Computed values

At the r²SCAN level, K4AmNb5O15 (C2/m) shows a magnetisation μ0M of 0.24 T and a spin polarization at the Fermi level of 14 %.
According to r²SCAN, Sc3Co8Sn (P3m1) has a magnetisation μ0M of 0.79 T and a spin polarization at the Fermi level of -68 %.
At the r2SCAN+U level, CaSnVF6 (P-31c) shows a magnetisation μ0M of 0.25 T.
According to r²SCAN, La4Pt6O19 (I23) has a magnetisation μ0M of 0.063 T and a spin polarization at the Fermi level of -99 %.
According to r2SCAN+rVV10, KGdNb6Cl18 (R3) has a magnetisation μ0M of 0.13 T.
According to r²SCAN, Co4Ni8Rh (C2/m) has a magnetisation μ0M of 1.19 T and a spin polarization at the Fermi level of -69 %.
At the r²SCAN level, Sc2ZnIn2 (Amm2) shows a magnetisation μ0M of 0.078 T and a spin polarization at the Fermi level of 10 %.
According to r2SCAN+rVV10, C14H20CoN10O8 (P-1) has a magnetisation μ0M of 0.075 T.
According to r2SCAN+rVV10, Li2MnUTe4 (P2/m) has a magnetisation μ0M of 0.38 T and a spin polarization at the Fermi level of 100 %.
According to r²SCAN, Sc8RuSn2 (Immm) has a magnetisation μ0M of 0.22 T and a spin polarization at the Fermi level of 37 %.
At the r2SCAN+U+rVV10 level, KCoMn2Br8 (P2/m) shows a magnetisation μ0M of 0.21 T and a spin polarization at the Fermi level of 100 %.
According to r2SCAN+U, Sr8CuW3O18 (P-1) has a magnetisation μ0M of 0.027 T.